r²SCAN+rVV10 gives GaLuBaO4 (Pnma) a calculated E_g of 3.46 eV. hybrid DFT (HSE06) predicts that CePbGe2O8 (I-4) has a calculated E_g of 2.28 eV. DD-RSH-CAM with spin-orbit coupling gives AlCdMgSi2N5 (P21) a calculated E_g of 4.63 eV. r²SCAN+rVV10 gives PoS (Cccm) a calculated E_g of 0.00 eV. HSEsol gives Cs16Ag7Bi8RhCl48 (Fm-3m) a calculated E_g of 2.14 eV. G0W0 with spin-orbit coupling predicts that Bi2Ca6S9 (P-3m1) has a calculated E_g of 1.71 eV. hybrid DFT (HSE06) predicts that CaMgAsI (R-3m) has a calculated E_g of 2.51 eV. hybrid DFT (HSE06) predicts that Nd8PaO32As7 (P1) (remark: 4f levels left out) has a calculated E_g of 5.19 eV. hybrid DFT (HSE06) predicts that SiOS3 (P1) has a calculated E_g of 3.94 eV. hybrid DFT (HSE06) predicts that CdAg2GeO4 (I-42m) has a calculated E_g of 1.27 eV. r²SCAN+rVV10 gives Pt3Ta2Se4S4 (Pbam) a calculated E_g of 0.70 eV. evGW0 gives SnGeO3 (R-3) a calculated E_g of 4.37 eV. r²SCAN+rVV10 gives Ge17Se2 (R-3m) a calculated E_g of 0.38 eV. hybrid DFT (HSE06) predicts that In2ZnSe4 (I-4) has a calculated E_g of 1.94 eV. Measurements on it find a band gap of 1.82 eV (defect chalcopyrite, photoelectric). hybrid DFT (HSE06) gives Ni5Sr2KGe5 (P4/nmm) a calculated E_g of 0.00 eV. DFT (r2SCAN) predicts that Sn4Ca12NaSbTe18 (Cm) has a calculated E_g of 0.32 eV.